Formula, Symmetry, Functional, Modulus of rigidity [GPa], Young's modulus [GPa], Poisson's ratio, Crystal density [g cm⁻³], Bulk modulus B [GPa], Universal elastic anisotropy index
YScAg4, "C2/m, no. 12", r2SCAN, 35.6, 94.3, 0.32, 7.86, 88.5, 1.5